Calculations on the etch step (*Ge)2(*SiF)GeF + HF(g) → (*Ge)2GeF2 + *SiHF (HF breaking the Ge-Si dimer bond) on Si0.5Ge0.5(100)-(2×1) with one F per dimer atom (1.22 nm² cell) with transition-state theory on RPBE//r2SCAN+rVV10 (remark: r2SCAN+rVV10 missed its lab check on barriers; one random arrangement of the alloy) yield a base-10 logarithm of the forward rate per unoccupied site in s⁻¹, from the gas at 1 Torr, 25 °C of -20.8, a base-10 logarithm of the forward rate per unoccupied site in s⁻¹, from the gas at 1 Torr, 250 °C of -10.5 and a base-10 logarithm of the forward rate per unoccupied site in s⁻¹, from the gas at 1 Torr, 600 °C of -4.9.
Calculations on the reaction Si2H6(g) + H* → SiH3* + SiH4(g) (exchange with a surface group; the molecule's Si atom gives one of its own H atoms to the leaving group, and takes the surface's) at a surface Si atom on H-passivated Si(111) (1.15 nm² cell) with transition-state theory on ωB97M-V//r2SCAN+rVV10 with a CCSD(T) cluster correction (remark: not checked against measurements; a higher saddle may lie on the way) yield a log10 of the rate in s⁻¹ per unoccupied site for gas-phase reactant at 1 Torr crossing the barrier at 400 °C of -9.5, a log10 of the rate in s⁻¹ per unoccupied site for gas-phase reactant at 1 Torr crossing the barrier at 600 °C of -6.6, a log10 of the rate in s⁻¹ per unoccupied site for gas-phase reactant at 1 Torr crossing the barrier at 800 °C of -4.8, a log10 of the rate in s⁻¹ per unoccupied site for gas-phase reactant at 1 Torr crossing the barrier at 1000 °C of -3.5, a lg(k/s⁻¹), adsorbed state → TS, at 400 °C of -1.6 and a lg(k/s⁻¹), adsorbed state → TS, at 600 °C of 1.5.